Zr6As2S in #12 / r²SCAN / average net Bader charge per Zr atom 0.90 e / average net Bader charge per As atom -1.84 e / average net Bader charge per S atom -1.73 e
La4NiAl12 intermetallic in #229 / r²SCAN / average net Bader charge per La atom 1.02 e / average net Bader charge per Ni atom -1.93 e / average net Bader charge per Al atom -0.18 e
Nb2CBi2 in #166 / r2SCAN+rVV10 / average net Bader charge per Nb atom 1.29 e / average net Bader charge per C atom -1.90 e / average net Bader charge per Bi atom -0.33 e
strontium europium telluride (SrEuTe2) in #166 / r2SCAN+rVV10 / average net Bader charge per Sr atom 1.47 e / average net Bader charge per Eu atom 1.41 e / average net Bader charge per Te atom -1.44 e